Computed values

| compound | space group | system | functional | remark | ω_max(Γ) [cm-1] |
|---|---|---|---|---|---|
| monoclinic C₄H₇BrINS₂ | Cc | - | PET-OMAD-S+D3(BJ) (machine-learned potential) | without LO-TO splitting | 3058 |
| tetragonal Hg₂PoTe | P4/mmm | +2% uniaxial strain along [110] | HSE06 | without LO-TO splitting | 103 |
| SbIn3Te6 | P21/m | - | SevenNet-l3i5+D3(BJ) (machine-learned potential) | without LO-TO splitting | 161 |
| C8H9NSe | P-1 | at 1 GPa | r²SCAN+D3(BJ) | without LO-TO splitting | 3257 |
| orthorhombic Ta₆W₅Nb | Immm | - | MACE-MPA-0 (machine-learned potential) | without LO-TO splitting | 205 |
| V2WMn2 | R-3m | - | PET-OMat-S (machine-learned potential) | without LO-TO splitting | 298 |
| monoclinic ordered TiSe₀.₇₅S₀.₂₅ | C2 | - | PET-OMat-S (machine-learned potential) | without LO-TO splitting | 317 |
| rhombohedral MoW₆Al | R-3m | - | EAM (force field) | without LO-TO splitting | 298 |